- bixbyite In2O3 (Ia-3), Te on O's site, charge +1, spin 1/2, about C1 symmetry, nucleus: In with 6 O at 2.12 to 2.25 Å, 4.24 Å from the atom with the most spin: DD-PBE0 on HSE06 geometries (remark: this charge is never the stable one; the isotropic part lacks core polarization) indium-115 isotropic HFC constant 87.7 MHz, ¹¹⁵In dipolar hyperfine coupling T (A∥ = A_iso + 2T) 6.07 MHz
- zinc-blende InP (F-43m), H_i–B_In center, charge 0, spin 1/2, about C3v symmetry, nucleus: In with 4 P at 2.56 to 2.57 Å, 10.76 Å from the atom with the most spin, mean of 3 alike: PBEsol on HSE06 geometries (remark: this charge is never the stable one; the isotropic part lacks core polarization) indium-115 isotropic HFC constant 11.5 MHz, ¹¹⁵In dipolar hyperfine coupling T (A∥ = A_iso + 2T) 0.42 MHz